At the r²SCAN+rVV10 level, sodium chloride (100) on a SrP(10-10) substrate shows an ideal work of separation (W_sep) of 0.580 J/m^2, a shortest interatomic distance across the interface of 2.74 Å and a potential step due to the interface dipole of -0.804 eV.